Calculated properties

Calculations on fresnoite (Ba2TiSi2O8) ((001)-plane biaxial strain: +4.5%) with DFT (PBE) yield a hole mass (harmonic mean over directions) of 2.705 m_e, an energy relative to the unstrained cell of 39.04 meV/atom and a mean in-plane stress, positive in tension of 8.995 GPa. With DFT (PBE), we obtain for M'-type yttrium orthotantalate (+2% [010] uniaxial strain, lateral dimensions fixed) a hole mass (harmonic mean over directions) of 2.574 m_e, an energy relative to the unstrained cell of 1.657 meV/atom and a uniaxial stress, positive in tension of 2.372 GPa. With PW91+U, we obtain for Li4ZrTiSi2O10 (P4mm, No. 99) ((001)-plane biaxial strain: +1.2%) a hole mass (harmonic mean over directions) of 1.538 m_e. Calculations on Mo2SSe3 (P3m1, No. 156) ((0001)-plane biaxial strain: +2%, cell clamped out of plane) with rSCAN yield a hole mass (harmonic mean over directions) of 0.804 m_e. Calculations on a free-standing 2D crystal of platinum ditelluride (PtTe2) (+2.25% uniaxial strain along the shortest lattice vector, other dimensions fixed) with DFT (PBEsol) yield a hole mass (harmonic mean over directions) of 0.465 m_e, an energy relative to the unstrained cell of 4.793 meV/atom and a uniaxial stress, positive in tension of 1.514 N/m. With DFT (PBEsol), we obtain for CsCNS (Pnma, No. 62) ((001)-plane biaxial strain: -1%) (remark: doubtful) a hole mass (harmonic mean over directions) of 4.117 m_e. With revTPSS, we obtain for scandium orthoaluminate (ScAlO3) (R32, No. 155) (remark: doubtful) a hole mass (harmonic mean over directions) of 1.711 m_e. Calculations on SrAl2HfO6 (I-42m, No. 121) (lattice fixed to that of BaAl2HfO6) with mBJ yield a hole mass (harmonic mean over directions) of 1.245 m_e. With DFT (PBE), we obtain for Cs2Ge2Cl3Br3 (Cm, No. 8) (P = 1 GPa) a hole mass (harmonic mean over directions) of 0.105 m_e. With DFT (PBE), we obtain for mercury titanate (HgTiO3) (R-3c, No. 167) (uniaxial strain ∥ [1-100]: -2%) a hole mass (harmonic mean over directions) of 3.635 m_e. With DFT (PBEsol), we obtain for Ba2ScTaO6 (P4/mmm, No. 123) ((001)-plane biaxial strain: -2.4%) (remark: doubtful) a hole mass (harmonic mean over directions) of 1.595 m_e. With mBJ, we obtain for Na2TaNbO6 (P4/mmm, No. 123) (remark: doubtful) a hole mass (harmonic mean over directions) of 2.046 m_e. With SCAN, we obtain for ScAlN2 (P4/mmm, No. 123) (under +3% shear between [100] and [001]) a hole mass (harmonic mean over directions) of 0.350 m_e, an energy relative to the unstrained cell of 6.350 meV/atom and a shear stress of 6.766 GPa. Calculations on Mg3ZnSn2O8 (R-3m, No. 166) (+1.6% [0001] uniaxial strain, lateral dimensions fixed) with DFT (PBEsol) (remark: doubtful) yield a hole mass (harmonic mean over directions) of 1.886 m_e. Calculations on indium monophosphide (InP) (+1.5% [110] uniaxial strain, lateral dimensions fixed) with r2SCAN meta-GGA yield a hole mass (harmonic mean over directions) of 0.157 m_e, an energy relative to the unstrained cell of 2.139 meV/atom and a uniaxial stress, positive in tension of 1.787 GPa. In experiments on unstrained InP (F-43m), the hole mass is 0.4 m_e (298 K). Calculations on PbIn2O4 (Ama2, No. 40) with MS2 (remark: doubtful) yield a hole mass (harmonic mean over directions) of 1.894 m_e. With DFT (PBE), we obtain for Zr2GeSiO8 (I-4) (-2.4% uniaxial strain along [001]) (remark: doubtful) a hole mass (harmonic mean over directions) of 2.647 m_e. With DFT (PBE), we obtain for beta-trisilicon tetranitride (P = 9 GPa) a hole mass (harmonic mean over directions) of 1.022 m_e. Calculations on Ge7Si3 (R3m, No. 160) ((10-10)-plane biaxial strain: -0.8%) with GFN1-xTB (tight binding) (remark: doubtful: the gap is so narrow that the bands may be inverted) yield a hole mass (harmonic mean over directions) of 0.103 m_e. Calculations on SrAg4PbO4 (C2, No. 5) with DFT-LDA yield a hole mass (harmonic mean over directions) of 1.393 m_e. With DFT-LDA, we obtain for PbZnSSe (P3m1, No. 156) a hole mass (harmonic mean over directions) of 0.705 m_e. With BLYP, we obtain for Lu2F3Cl3 (P-6m2, No. 187) (remark: doubtful) a hole mass (harmonic mean over directions) of 0.994 m_e. Calculations on InGa2Al2N5 (Cm, No. 8) with DFT (PBE) (remark: doubtful) yield a hole mass (harmonic mean over directions) of 1.081 m_e. Calculations on CdHgZnS3 (P3m1, No. 156) with PBE+D3(BJ) yield a hole mass (harmonic mean over directions) of 0.233 m_e.